Computed values

| formula | symmetry | case | method | remark | result |
|---|---|---|---|---|---|
| RbTi2Br9 | P2/c | Al on Ti's site, in equilibrium with the phases into which the crystal would decompose | r2SCAN+rVV10 with HSE06 band edges | further charges may be stable | ΔE$_{f}$(q = 0) with the Fermi energy at the VBM 1.66 eV; ΔE$_{f}$(q = -1) with the Fermi energy at the VBM 2.89 eV |
| α-quartz silica | P3$_{2}$21 | defect pair of a substitutional hafnium impurity at the silicon site and the oxygen self-interstitial | DFT-HSE06 | - | acceptor ionization energy (0/-) 3.55 eV; (0/-) thermodynamic transition level below the conduction band edge 4.23 eV; (-/2-) thermodynamic transition level above the valence band edge 4.35 eV; (-/2-) thermodynamic transition level below the conduction band edge 3.43 eV |
| ScHfCoIr | F-43m | - | DFT-r2SCAN | - | volume 17 Å³ per atom |
| tetragonal BeCdGe$_{2}$P$_{4}$ | I-4 | substitutional oxygen impurity at the phosphorus site | r2SCAN with HSE06 band edges | - | emission bandwidth at 300 K for electron capture by a center of charge 0 0.40 eV |
| monoclinic PtSnSe$_{4}$ (platinum tin selenide) | C2/m | - | r2SCAN+rVV10 | - | calculated bandgap in the monolayer limit 1.03 eV; calculated minimum vertical band gap of the free-standing layer 1.50 eV; calculated single-layer band gap including spin-orbit interaction 1.05 eV |
| SrNi4O8 | R-3m | (01-15) surface, ending in O over O and SrNi2, from the bulk band edges | r2SCAN+U | - | valence band maximum below the vacuum level 4.6 eV |
| FeCrO2Cl2 | Pmm2 | - | DFT-HSE06 | - | calculated bandgap in the monolayer limit 2.71 eV |
| triclinic Cu$_{2}$Mg$_{7}$O$_{9}$ (copper magnesium oxide) | P-1 | (1-21) slab, 2 O termination above Cu$_{2}$Mg$_{7}$O$_{5}$, from the bulk band edges | DFT-HSE06 | - | valence band maximum below the vacuum level 5.7 eV |